Calculations on GaSn₄ (C2/m) with DFT-r2SCAN yield an interband ε2 (0.5 eV) of 237, an interband ε2 (0.75 eV) of 143, an interband ε2 (1 eV) of 91, an interband ε2 (1.25 eV) of 60, an interband ε2 (1.5 eV) of 41 and an interband ε2 (2 eV) of 21. Calculations on YSc₅Sb₆ (C2/m) with r²SCAN+rVV10 yield an interband ε2 (0.5 eV) of 4.2, an interband ε2 (0.75 eV) of 2.8, an interband ε2 (1 eV) of 14, an interband ε2 (1.25 eV) of 17, an interband ε2 (1.5 eV) of 17 and an interband ε2 (2 eV) of 15. With DFT-r2SCAN, we obtain for Y₅AlSi₅ (Cmcm) an interband ε2 (3 eV) of 14 and an interband ε2 (5 eV) of 9.6. With r²SCAN+rVV10, we obtain for La3Se2S (Immm) an interband ε2 (3 eV) of 1.9 and an interband ε2 (5 eV) of 6.4. With DFT-r2SCAN, we obtain for NbFe4Zn (F-43m) an interband ε2 (3 eV) of 20 and an interband ε2 (5 eV) of 9.3. Calculations on SrCu₃S₃ (R3̄) with DFT-r2SCAN yield an interband ε2 (3 eV) of 0.78 and an interband ε2 (5 eV) of 4.6. Calculations on ScAgZn14 (Amm2) with DFT-r2SCAN yield an interband ε2 (0.5 eV) of 178, an interband ε2 (0.75 eV) of 102, an interband ε2 (1 eV) of 66, an interband ε2 (1.25 eV) of 47, an interband ε2 (1.5 eV) of 39 and an interband ε2 (2 eV) of 30. With DFT-r2SCAN, we obtain for Zr4In2CO (P-3m1) an interband ε2 (3 eV) of 11 and an interband ε2 (5 eV) of 11. With DFT-r2SCAN, we obtain for Y₃Ir₉Sn₃Si₂ (P6̄2m) an interband ε2 (3 eV) of 13 and an interband ε2 (5 eV) of 10. With r²SCAN+rVV10, we obtain for NbNi₂TeSe₂ (P2₁/m) an interband ε2 (0.5 eV) of 28, an interband ε2 (0.75 eV) of 18, an interband ε2 (1 eV) of 11, an interband ε2 (1.25 eV) of 8.5, an interband ε2 (1.5 eV) of 9.8 and an interband ε2 (2 eV) of 14. Calculations on PdZnInGa (Cm) with DFT-r2SCAN yield an interband ε2 (0.5 eV) of 17, an interband ε2 (0.75 eV) of 36, an interband ε2 (1 eV) of 36, an interband ε2 (1.25 eV) of 31, an interband ε2 (1.5 eV) of 36 and an interband ε2 (2 eV) of 26. Calculations on TiTaN (Pnma) with DFT-r2SCAN yield an interband ε2 (0.5 eV) of 61, an interband ε2 (0.75 eV) of 51, an interband ε2 (1 eV) of 44, an interband ε2 (1.25 eV) of 31, an interband ε2 (1.5 eV) of 26 and an interband ε2 (2 eV) of 21. Calculations on Sr2Au3Al (Fmmm) with DFT-r2SCAN yield an interband ε2 (0.5 eV) of 62, an interband ε2 (0.75 eV) of 30, an interband ε2 (1 eV) of 19, an interband ε2 (1.25 eV) of 12, an interband ε2 (1.5 eV) of 18 and an interband ε2 (2 eV) of 12. With DFT-r2SCAN, we obtain for Hf₂TcRu (Fm3̄m) an interband ε2 (3 eV) of 21 and an interband ε2 (5 eV) of 14. Calculations on Pd6CuZn5 (Cmmm) with DFT-r2SCAN yield an interband ε2 (0.5 eV) of 27, an interband ε2 (0.75 eV) of 14, an interband ε2 (1 eV) of 15, an interband ε2 (1.25 eV) of 14, an interband ε2 (1.5 eV) of 14 and an interband ε2 (2 eV) of 13. With DFT-r2SCAN, we obtain for TaAlSi (Fdd2) an interband ε2 (3 eV) of 14 and an interband ε2 (5 eV) of 20. With DFT-r2SCAN, we obtain for Ca3Ag4Si4 (Immm) an interband ε2 (0.5 eV) of 53, an interband ε2 (0.75 eV) of 27, an interband ε2 (1 eV) of 20, an interband ε2 (1.25 eV) of 14, an interband ε2 (1.5 eV) of 11 and an interband ε2 (2 eV) of 8.9. With DFT-r2SCAN, we obtain for Sc₆Pd₅Ga (Cmmm) an interband ε2 (3 eV) of 6.0 and an interband ε2 (5 eV) of 14. Calculations on La3Ni2RhSn3 (P-62m) with DFT-r2SCAN yield an interband ε2 (0.5 eV) of 19, an interband ε2 (0.75 eV) of 16, an interband ε2 (1 eV) of 26, an interband ε2 (1.25 eV) of 24, an interband ε2 (1.5 eV) of 23 and an interband ε2 (2 eV) of 25. With DFT-r2SCAN, we obtain for Pt₅Ag₃ (C2/m) an interband ε2 (3 eV) of 10 and an interband ε2 (5 eV) of 5.0. With DFT-r2SCAN, we obtain for MgAu₂In (Pm) an interband ε2 (3 eV) of 7.2 and an interband ε2 (5 eV) of 3.6. With DFT-r2SCAN, we obtain for VNi (Pmma) an interband ε2 (0.5 eV) of 78, an interband ε2 (0.75 eV) of 51, an interband ε2 (1 eV) of 37, an interband ε2 (1.25 eV) of 42, an interband ε2 (1.5 eV) of 37 and an interband ε2 (2 eV) of 32. Calculations on BaNiRhGe₂ (I4̄m2) with DFT-r2SCAN yield an interband ε2 (0.5 eV) of 48, an interband ε2 (0.75 eV) of 29, an interband ε2 (1 eV) of 20, an interband ε2 (1.25 eV) of 18, an interband ε2 (1.5 eV) of 22 and an interband ε2 (2 eV) of 12. With DFT-r2SCAN, we obtain for BaSrCuSi₃ (Fmmm) an interband ε2 (0.5 eV) of 12, an interband ε2 (0.75 eV) of 13, an interband ε2 (1 eV) of 22, an interband ε2 (1.25 eV) of 12, an interband ε2 (1.5 eV) of 13 and an interband ε2 (2 eV) of 9.8. With DFT-r2SCAN, we obtain for ScRu₂Al₂ (P4/mbm) an interband ε2 (3 eV) of 8.8 and an interband ε2 (5 eV) of 9.7. Calculations on LaNi₃Pt₂ (P6/mmm) with DFT-r2SCAN yield an interband ε2 (0.5 eV) of 74, an interband ε2 (0.75 eV) of 50, an interband ε2 (1 eV) of 38, an interband ε2 (1.25 eV) of 32, an interband ε2 (1.5 eV) of 29 and an interband ε2 (2 eV) of 23. Calculations on Sr₃Pd₈Bi (R3m) with DFT-r2SCAN yield an interband ε2 (3 eV) of 13 and an interband ε2 (5 eV) of 6.0. With DFT-r2SCAN, we obtain for Ca₂Au₃Sb (Fmmm) an interband ε2 (3 eV) of 9.1 and an interband ε2 (5 eV) of 6.3. With DFT-r2SCAN, we obtain for Sm₃Ru₂Ge₄ (C2/m) an interband ε2 (0.5 eV) of 43, an interband ε2 (0.75 eV) of 42, an interband ε2 (1 eV) of 33, an interband ε2 (1.25 eV) of 25, an interband ε2 (1.5 eV) of 20 and an interband ε2 (2 eV) of 15. Calculations on CeCoOs (Imma) with DFT-r2SCAN yield an interband ε2 (0.5 eV) of 79, an interband ε2 (0.75 eV) of 69, an interband ε2 (1 eV) of 53, an interband ε2 (1.25 eV) of 47, an interband ε2 (1.5 eV) of 42 and an interband ε2 (2 eV) of 32. With DFT-r2SCAN, we obtain for Sr₂Pd₄SnGe₃ (P4̄m2) an interband ε2 (0.5 eV) of 48, an interband ε2 (0.75 eV) of 54, an interband ε2 (1 eV) of 41, an interband ε2 (1.25 eV) of 28, an interband ε2 (1.5 eV) of 19 and an interband ε2 (2 eV) of 9.9. Calculations on Au (I4/mmm) with DFT-r2SCAN yield an interband ε2 (3 eV) of 7.1 and an interband ε2 (5 eV) of 5.0.